BaAu3Ga2 (No. 191), with the lattice vectors of BaPd3Ga2 by HSE06 → DOS near EF (about ±0.2 eV) 0.351 states/eV per atom
Ba3CaN2O (No. 123) by r²SCAN → DOS near EF (about ±0.2 eV) 0.629 states/eV per atom